Computed values

When P42/mnm RuO2(110) on Pm-3m ZrRu(110) is calculated with r2SCAN+rVV10, the work of interfacial separation is 4.51 J/m², the minimum atom–atom distance between film and substrate is 1.91 angstrom and the interfacial contact potential is 1.19 eV.
We ran r2SCAN+rVV10 with HSE06 band edges on single-layer tin monoxide in contact with titanium ditelluride (remark: this method failed a lab check: a barrier's change between two contacts, against spectra) and found that its φ_Bn is 2.61 eV and its φ_Bp is 1.38 eV.
When the hexagonal ordered Ta₀.₅Nb₀.₅N(10-11) surface in #187 is calculated with DFT-r2SCAN, the E_surf is 3.0 J/m².
We ran r2SCAN+rVV10 with HSE06 band edges on trigonal magnesium iodide (0001) deposited on trigonal GST (0001) and found that its band offset VBM(MgI₂) − VBM(Ge₂Sb₂Te₅) is -2.19 eV and its band offset CBM(MgI₂) − CBM(Ge₂Sb₂Te₅) is 1.61 eV.
We ran r2SCAN+rVV10 on a bilayer with hafnium diselenide on top of molybdenum ditelluride and found that its areal binding energy is 15.7 meV Å⁻², its interlayer distance is 3.65 angstrom and its interfacial dipole step ΔV is 0.124 eV.
When P63/mmc RhTe(10-10) on F-43m BeS(110) is calculated with r2SCAN+rVV10 (remark: this method failed a lab check: work of separation), the work of interfacial separation is 0.215 J/m².
When the face-centered cubic palladium (111)/hexagonal Ru₇B₃ (0001) interface is calculated with r2SCAN+rVV10, the work of interfacial separation is 4.29 J/m², the minimum atom–atom distance between film and substrate is 2.50 angstrom and the interfacial contact potential is 0.564 eV.
We ran DFT-r2SCAN on the a-HfO₂/beryllium interface (remark: a learned potential made the glass) and found that its vacuum work function of the separated metal slab is 4.13 eV and its unrelaxed interfacial separation energy per unit area is 3.29 J/m².
We ran DD-r2SCANH on B2F4 in P21/c and found that its DD-r²SCANH E_g(min. direct) − E_g(fundamental) is 0.02 eV.
We ran HSE06 + spin-orbit coupling on the In₀.₁₈₇₅Ga₀.₈₁₂₅As₀.₆₂₅Sb₀.₃₇₅/In₀.₀₆₂₅Al₀.₅₆₂₅Ga₀.₃₇₅As₀.₃₇₅Sb₀.₆₂₅ heterojunction, pseudomorphic on InP(001) and found that its band offset CBM(In₀.₀₆₂₅Al₀.₅₆₂₅Ga₀.₃₇₅As₀.₃₇₅Sb₀.₆₂₅) − CBM(In₀.₁₈₇₅Ga₀.₈₁₂₅As₀.₆₂₅Sb₀.₃₇₅) is 0.729 eV, its band offset VBM(In₀.₁₈₇₅Ga₀.₈₁₂₅As₀.₆₂₅Sb₀.₃₇₅) − VBM(In₀.₀₆₂₅Al₀.₅₆₂₅Ga₀.₃₇₅As₀.₃₇₅Sb₀.₆₂₅) is 0.0619 eV, its computed band gap E_g of In₀.₁₈₇₅Ga₀.₈₁₂₅As₀.₆₂₅Sb₀.₃₇₅ is 0.552 eV and its computed band gap E_g of In₀.₀₆₂₅Al₀.₅₆₂₅Ga₀.₃₇₅As₀.₃₇₅Sb₀.₆₂₅ is 1.34 eV.
When the hexagonal Nb₃Te₄ (10-10)/cubic cadmium fluoride (110) interface is calculated with r2SCAN+rVV10, the minimum atom–atom distance between film and substrate is 2.11 angstrom and the interface dipole barrier is -0.158 eV.
When nickel (111) on a scheelite-type strontium molybdate (112) substrate is calculated with r2SCAN+rVV10 with HSE06 band edges, the φ_Bn is 0.977 eV.